Computed values

compound, space group, system, theory, energy relative to the unstrained structure [meV/atom], direction-averaged in-plane stress σip (positive for tension) [GPa]
InAlP2, P-4m2, +2% biaxial strain in the (001) plane, GFN1-xTB (tight binding), 4.821, 1.600
layered hexagonal MgMoN₂, -, biaxially strained by +3% in the (0001) plane, DFT-LDA, 35.99, 19.67
monoclinic InGaSTe, "Pm, monoclinic", "+2% biaxial strain parallel to (001), zero out-of-plane strain", DFT (PBEsol), 3.458, 1.020
monoclinic Cs₂HfCl₄Br₂, "C2/m, monoclinic", biaxially strained by +3% in the (100) plane, optB88-vdW, 5.236, 0.800